Formula  Symmetry  Functional  Result
Rb2MgCdAs2  P-4m2  r²SCAN+rVV10  elastic shear modulus 16.9 GPa; E-modulus 42.4 GPa; Poisson's ratio ν 0.26; calculated density 4.46 g/cc; bulk modulus 28.6 GPa; universal anisotropy 1.0
CoNiPd2  P-1  r2SCAN  spontaneous magnetization 0.78 T; Fermi-level spin polarization -70 %
calcium chromate(V)  #5  r²SCAN+U  average Ca Bader charge 1.64 e; average Cr Bader charge 2.09 e; average O Bader charge -1.14 e
C26H24Cl2N8NiO10S2  #2  r²SCAN+rVV10  spontaneous magnetization 0.031 T
PbSnH2Cl8  C2/m  r²SCAN+rVV10 shifted to the HSE06 gap  long-wavelength index of refraction 1.85; optical dielectric constant 3.41; real part of the complex refractive index at 589 nm 1.89; zero-frequency electronic birefringence Δn(0) 0.137; birefringence at 589 nm 0.148; Abbe number (ν_d) 27
SrPdPtGa2  P4/nmm  r2SCAN  bulk modulus 99 GPa
Y4CON2  I4/mmm  r2SCAN  resistivity–mean free path product along the worst axis 369 ×10⁻¹⁶ Ω m²
VSc2Tl3S6  #12  r2SCAN  energy above the hull (EAH) 33 meV/atom; cohesive energy (E_coh) 4.41 eV/atom; calculated density 5.82 g/cc; ΔE_f with SOC -1.313 eV/atom